Calculated properties

six-coordinate site of α-AlF$_3$(01-12), ligand transfer F* + Zn(C2H5)2 → C2H5* + ZnF(C2H5), which hands C2H5 to a top Al atom (originally bonded to 6 F), 1.92 nm² supercell | r2SCAN+rVV10 | new C–Al bond length in the product: 1.96 angstrom
clean AlN(000-1)-2×2 with Al adatoms, reaction CBr4(g) → CBr3* + Br* (dissociative adsorption; CBr3 goes to the Al adatom and Br to the N rest atom) at an adatom and the nearest rest atom (bare Al and bare N), 1.00 nm² cell | r2SCAN+rVV10 | length of the newly formed C-Al bond in the product: 2.00 angstrom | length of the newly formed Br-N bond in the product: 1.93 angstrom